[r2SCAN+U+rVV10] KNbVF₆ (space group Pmmm): average volume per atom = 15.8 Å^3/atom